low-density amorphous InGaZnO$_{4}$ (5.53 g/cm³), Zn atom (neighbours O at 1.87, 2.02, 2.08 and 2.20 Å; H at 1.69 Å; nearest metal In at 2.90 Å; 1.69 Å from the defect) at interstitial H (charge 0; as H on metal; nearest metals Zn at 1.7 Å, In at 2.4 Å, Zn at 2.7 Å, Zn at 3.0 Å and Zn at 3.8 Å)
functional: HSE06 on r2SCAN geometries
remark: a learned potential made the glass; the structure isn't a minimum in HSE06; the isotropic part lacks core polarization; this form is never the stable one in HSE06
zinc-67 isotropic hyperfine constant: -61.0 MHz
principal value of A(⁶⁷Zn) with the smallest magnitude: -35.9 MHz
intermediate-magnitude ⁶⁷Zn A-tensor principal component: -65.5 MHz
largest-magnitude ⁶⁷Zn A-tensor principal component: -81.5 MHz